DFT results

* triclinic AgCN4H4 [P-1, #2]: r2SCAN+rVV10 √⟨u_a²⟩ of N at 298 K 0.138 Å, root mean square displacement (RMSD) of N along the crystallographic b axis at 298 K 0.169 Å, root-mean-square displacement of nitrogen along the c axis at 298 K 0.163 Å, √⟨u_a²⟩ of H at 298 K 0.192 Å, root mean square displacement (RMSD) of H along the crystallographic b axis at 298 K 0.210 Å, root-mean-square displacement of hydrogen along the c axis at 298 K 0.206 Å
* tetragonal HgZnS2 [P-4m2, #115]: DFT (r2SCAN) root-mean-square displacement of mercury along the c axis at 298 K 0.140 Å, root-mean-square displacement of mercury perpendicular to the c axis at 298 K 0.164 Å, root-mean-square displacement of zinc along the c axis at 298 K 0.117 Å, root-mean-square displacement of zinc perpendicular to the c axis at 298 K 0.118 Å, root-mean-square displacement of sulfur along the c axis at 298 K 0.106 Å, root-mean-square displacement of sulfur perpendicular to the c axis at 298 K 0.110 Å
* Bi2Te3 [R3m]: r2SCAN+rVV10 root-mean-square displacement of bismuth along the c axis at 298 K 0.135 Å, root-mean-square displacement of bismuth perpendicular to the c axis at 298 K 0.116 Å, root-mean-square displacement of tellurium along the c axis at 298 K 0.122 Å, root-mean-square displacement of tellurium perpendicular to the c axis at 298 K 0.108 Å
* trigonal Ag2InGaO4 [P-3m1, #164]: DFT (r2SCAN) root-mean-square displacement of oxygen along the c axis at 298 K 0.077 Å, root-mean-square displacement of oxygen perpendicular to the c axis at 298 K 0.082 Å
* YAM (yttrium aluminum monoclinic): DFT (r2SCAN) √⟨u_a²⟩ of Y at 298 K 0.066 Å, root mean square displacement (RMSD) of Y along the crystallographic b axis at 298 K 0.066 Å, root-mean-square displacement of yttrium along the c axis at 298 K 0.075 Å, √⟨u_a²⟩ of Al at 298 K 0.065 Å, root mean square displacement (RMSD) of Al along the crystallographic b axis at 298 K 0.064 Å, root-mean-square displacement of aluminum along the c axis at 298 K 0.064 Å
* epsilon-magnesium hydroxyphosphate: DFT (r2SCAN) √⟨u_a²⟩ of Mg at 298 K 0.074 Å, root mean square displacement (RMSD) of Mg along the crystallographic b axis at 298 K 0.073 Å, root-mean-square displacement of magnesium along the c axis at 298 K 0.082 Å, √⟨u_a²⟩ of H at 298 K 0.125 Å, root mean square displacement (RMSD) of H along the crystallographic b axis at 298 K 0.222 Å, root-mean-square displacement of hydrogen along the c axis at 298 K 0.141 Å
* rhombohedral manganese phosphorus trisulfide [R-3, #148]: r2SCAN+rVV10 root-mean-square displacement of manganese along the c axis at 298 K 0.150 Å, root-mean-square displacement of manganese perpendicular to the c axis at 298 K 0.107 Å, root-mean-square displacement of phosphorus along the c axis at 298 K 0.113 Å, root-mean-square displacement of phosphorus perpendicular to the c axis at 298 K 0.085 Å, root-mean-square displacement of sulfur along the c axis at 298 K 0.125 Å, root-mean-square displacement of sulfur perpendicular to the c axis at 298 K 0.098 Å
* monoclinic Ca2Pd2In [C2/c, #15]: DFT (r2SCAN) √⟨u_a²⟩ of In at 298 K 0.100 Å, root mean square displacement (RMSD) of In along the crystallographic b axis at 298 K 0.103 Å, root-mean-square displacement of indium along the c axis at 298 K 0.090 Å
* hexagonal Cu6WSiS8 [P6_3mc, #186]: DFT (r2SCAN) root-mean-square displacement of sulfur along the c axis at 298 K 0.091 Å, root-mean-square displacement of sulfur perpendicular to the c axis at 298 K 0.095 Å
* orthorhombic CuMnHfS4 [Imma, #74]: DFT (r2SCAN) √⟨u_a²⟩ of Hf at 298 K 0.084 Å, root mean square displacement (RMSD) of Hf along the crystallographic b axis at 298 K 0.098 Å, root-mean-square displacement of hafnium along the c axis at 298 K 0.105 Å, √⟨u_a²⟩ of S at 298 K 0.087 Å, root mean square displacement (RMSD) of S along the crystallographic b axis at 298 K 0.088 Å, root-mean-square displacement of sulfur along the c axis at 298 K 0.097 Å
* tetragonal Ba3Nb2O7 [I4/mmm, #139]: DFT (r2SCAN) root-mean-square displacement of barium along the c axis at 298 K 0.075 Å, root-mean-square displacement of barium perpendicular to the c axis at 298 K 0.083 Å, root-mean-square displacement of niobium along the c axis at 298 K 0.062 Å, root-mean-square displacement of niobium perpendicular to the c axis at 298 K 0.055 Å, root-mean-square displacement of oxygen along the c axis at 298 K 0.081 Å, root-mean-square displacement of oxygen perpendicular to the c axis at 298 K 0.084 Å
* orthorhombic MgFeTi4O10 [Amm2, #38]: r2SCAN+U √⟨u_a²⟩ of Ti at 298 K 0.068 Å, root mean square displacement (RMSD) of Ti along the crystallographic b axis at 298 K 0.060 Å, root-mean-square displacement of titanium along the c axis at 298 K 0.066 Å, √⟨u_a²⟩ of O at 298 K 0.075 Å, root mean square displacement (RMSD) of O along the crystallographic b axis at 298 K 0.090 Å, root-mean-square displacement of oxygen along the c axis at 298 K 0.076 Å